Simulation summary

When CaZnNiF6 [P42nm, No. 102] is calculated with r²SCAN+U, the average Bader charge of Ca is 1.69 e, the average Bader charge of Zn is 1.53 e, the average Bader charge of Ni is 1.51 e and the average Bader charge of F is -0.79 e.
When Ba2PdO4 [I4/mmm, No. 139] is calculated with r²SCAN, the Im ε_inter at ħω = 3 eV is 2.5 and the Im ε_inter at ħω = 5 eV is 2.0.
We ran r²SCAN on barium zirconium oxide [Imma, No. 74] and found that its EFG V_zz (Ba) is -0.157 ×10²¹ V/m², its asymmetry parameter η of the Ba EFG tensor is 0.52, its magnitude of the Ba quadrupole coupling constant is 0.893 MHz, its highest Ba NQR frequency is 0.466 MHz, its EFG V_zz (Zr) is 0.032 ×10²¹ V/m² and its asymmetry parameter η of the Zr EFG tensor is 0.68.
When Fe2Zn [I41/amd] is calculated with r²SCAN, the average Bader charge of Fe is 0.05 e and the average Bader charge of Zn is -0.11 e.
We ran r²SCAN on Zr4W2Al3C3 [C2/c, No. 15] and found that its Zr 4d PDOS at E_F (states/eV/Zr atom) is 0.48, its W 5d PDOS at E_F (states/eV/W atom) is 0.54, its Al 3p PDOS at E_F (states/eV/Al atom) is 0.13 and its C 2p PDOS at E_F (states/eV/C atom) is 0.065.
When Co4Ni7Cu [P-3m1, No. 164] is calculated with r²SCAN, the average Bader charge of Co is 0.12 e, the average Bader charge of Ni is -0.07 e and the average Bader charge of Cu is 0.01 e.
We ran r²SCAN on TiIr6Ga5 [Immm] and found that its n(Ga 4p) per atom summed over filled states is 2.2 and its centroid of the occupied Ga 4p PDOS (E_F = 0) is -5.10 eV.
We ran HSE on Na6OBr4 [R-3c, No. 167] and found that its theoretical E_gap is 3.19 eV.
We ran r²SCAN on YZn3As3 [Pnma] and found that its minimum Zn–As interatomic distance is 2.45 Å and its minimum Y–As interatomic distance is 2.93 Å.
We ran r²SCAN shifted to the HSE06 gap on SrPbHgO2Cl2 [Cm, No. 8] and found that its long-wavelength refractive index is 2.01, its optical dielectric constant is 4.02, its refractive index at 589 nm is 2.06, its long-wavelength birefringence is 0.059, its double refraction for 589 nm light is 0.064 and its constringence is 24.
We ran r²SCAN+rVV10 on C17H12BrFN2O2 [P-1, No. 2] and found that its n(C 2p) per atom summed over filled states is 2.7, its band center ε_2p − E_VBM of occupied C states is -5.33 eV, its n(H 1s) per atom summed over filled states is 0.7, its band center ε_1s − E_VBM of occupied H states is -6.23 eV, its n(O 2p) per atom summed over filled states is 4.6 and its band center ε_2p − E_VBM of occupied O states is -4.00 eV.
We ran r²SCAN on Ti5Al2Sn [I4/mmm, No. 139] and found that its colour parameter L* is 77, its CIELAB red-green coordinate a* is 0.00, its color parameter b* is -1 and its C* value in CIELAB color space is 1.
We ran r²SCAN on SrLaGa4 [Immm] and found that its resistivity–mean free path product along the worst axis is 58.2 ×10⁻¹⁶ Ω m².
We ran r²SCAN+rVV10 on C14H9F3N4O [P-1, No. 2] and found that its n(N 2p) per atom summed over filled states is 3.1, its band center ε_2p − E_VBM of occupied N states is -5.15 eV, its n(F 2p) per atom summed over filled states is 5.1 and its band center ε_2p − E_VBM of occupied F states is -6.61 eV.
We ran r²SCAN on PdAuZn6 [C2/m, No. 12] and found that its mean atomic volume is 14.6 A^3/atom.
When RbBiO2 [C2/c, No. 15] is calculated with r²SCAN, the stiffness coefficient c44 is 13.9 GPa, the stiffness coefficient c55 is 32.6 GPa, the stiffness coefficient c66 is 10.7 GPa, the stiffness coefficient c15 is -3.7 GPa, the stiffness coefficient c25 is 2.2 GPa and the stiffness coefficient c35 is -7.6 GPa.